First-principles data

## vanadium nitride (P-6m2, no. 187), vacancy-mediated Cd diffusion, occupying the N lattice site, associated with a missing N atom
RPBE on r2SCAN geometries results
remark: not checked against measurements; a structure wasn't relaxed in its final electronic state; an upper bound; activation energies built on it missed their lab check
barrier to migration parallel to the (001) plane: 3.14 eV
upper bound on the barrier to 3D long-range migration, Em: 3.53 eV
maximum saddle-point energy of the dopant-moving jumps, with the lowest dopant–vacancy pair as zero: 1.51 eV

## diffusion of the pair of substitutional W and a vacancy on Al sites along the Σ5 (210)[001] symmetric tilt grain boundary in L12 Al3Sc
r²SCAN results
remark: not checked against measurements
migration energy along [001]: 1.57 eV
migration energy along [1-20]: 2.14 eV
lowest-direction migration energy relative to bulk: -0.76 eV
migration barrier in the easiest direction minus the bulk's, plus the segregation energy: -2.09 eV

## AlOs (Pm-3m, no. 221), vacancy-mediated Ru diffusion, occupying the Al lattice site, associated with a missing Al atom
PBEsol on r2SCAN geometries results
remark: not checked against measurements; an upper bound; activation energies built on it missed their lab check
activation energy for migration in three dimensions: 4.63 eV
maximum saddle-point energy of the dopant-moving jumps, with the lowest dopant–vacancy pair as zero: 2.13 eV

## palladium silicide (P-62m, no. 189), Moᵢ migration
RPBE on r2SCAN geometries results
remark: not checked against measurements; a lower, disordered structure isn't counted; the whole cell distorts, so it may depend on the cell's size
barrier to migration parallel to the (001) plane: 1.83 eV
transition-state solution energy of Mo, highest saddle, vs. elemental bulk Mo: 3.88 eV

## diffusion of the pair of substitutional Cl and a vacancy on Si sites along the coincidence interface of tetragonal WSi2(110) with Ti-terminated TiN(111), 4:9 coincidence cell, rotation angle 0.2°, TiN strained by 1.2% and 0.4%
PBEsol results
remark: the same calculation in r2SCAN missed its lab check; an idealized interface
migration energy along [-111]: 3.73 eV
activation energy for in-plane migration normal to [-111]: 3.73 eV
lowest-direction migration energy relative to bulk: 2.36 eV
migration barrier in the easiest direction minus the bulk's, plus the segregation energy: 0.06 eV

## diffusion of the interstitial O along the coincidence interface of C54 TiSi2(001) with N-terminated wurtzite AlN(000-1), matched at 4:9 surface cells, rotated by 0.1°, AlN strained by 2.5% and 1.9%, with a the shortest axis and c the longest
RPBE results
remark: the same calculation in r2SCAN missed its lab check; an idealized interface
migration energy along [110]: 1.30 eV
activation energy for in-plane migration normal to [110]: 1.30 eV
lowest-direction migration energy relative to bulk: 0.95 eV
migration barrier in the easiest direction minus the bulk's, plus the segregation energy: -1.72 eV

## zinc-blende ZnS, Cu–vacancy pair moving on the Zn sublattice, path: the lowest for long-range travel, charge -3
PBEsol results
remark: the pair may not be bound; not checked against measurements
migration barrier Em: 1.15 eV
ΔVm (> 0 if the migration barrier rises under compression): -0.9 Å3
strain derivative of the migration barrier for biaxial strain in the (001) plane (tensile positive), minimum over orientations: -32 meV/%
biaxial strain sensitivity of the activation energy for migration, (001) plane, tension positive, signed maximum over orientations: 75 meV/%
smallest signed change in migration barrier per unit tensile strain over all orientations, uniaxial stress along [110]: -16 meV/%
largest (most positive) strain coefficient of the migration energy among orientations, under uniaxial tension along [110]: 53 meV/%

## niobium nitride (P-6m2, no. 187), Tiᵢ migration
optB86b-vdW on r2SCAN geometries results
remark: not checked against measurements; a lower path may be missing
migration energy along [001]: 1.39 eV
upper bound on the barrier to 3D long-range migration, Em: 1.70 eV
transition-state solution energy of Ti, highest saddle, vs. elemental bulk Ti: 10.79 eV